Q: What does r2SCAN give for PdCrPaO6 in P-31c?
A: The energy of formation is -2.18 eV/atom.

Task: estimate the r2SCAN result for Hf2In2C in R-3m.
Answer: unscreened plasma energy of free electrons 4.94 eV, least unscreened plasma energy over polarisations 2.38 eV, lowest plasmon 14.10 eV, sunlight absorbed by an opaque piece 44 %, daylight through a 10 nm film 24 % and width of hyperbolic range 0.00 eV

Task: estimate the r2SCAN result for Y2Ni3ZnGa4 in P-4m2.
Answer: interband ε2 (3 eV) 9.9 and interband ε2 (5 eV) 7.9

Task: estimate the HSE06 result for Ca3(PO4)2 in Amm2.
Answer: calculated band gap 6.40 eV